{"formula": "BaSc₂Sb₂O", "sg": "P4/mmm", "xc": "r²SCAN+rVV10", "bulk modulus [GPa]": 60}